NiGa2Al6 (space group P-62m)
functional: hybrid DFT (HSE06)
density of states within about 0.2 eV of the Fermi level: 0.184 states/eV per atom

MoReS3Se (space group P3m1)
functional: HLE17
density of states within about 0.2 eV of the Fermi level: 0.658 states/eV per atom